Computed values

With PBEsol on HSE06 geometries, we obtain for Cr on B's site in BN (F-43m) (charge -2, spin 5/2, about Td symmetry, nucleus: B with 4 N at 1.48 to 1.59 Å, 2.58 Å from the atom with the most spin, mean of 12 alike) a ¹¹B isotropic HFCC of 2.24 MHz, an axial part b of the boron-11 hyperfine tensor (where A∥ = a + 2b) of 1.03 MHz, a C_Q(¹¹B) of -0.68 MHz and a local spin population from Voronoi analysis of 0.040 electrons.